{"compound": "BaSr2Cu3As3", "space_group": "R32", "method": "rev-vdW-DF2", "near-Fermi-level density of states (DOS, window half-width ≈ 0.4 eV) [states/eV per atom]": 0.253}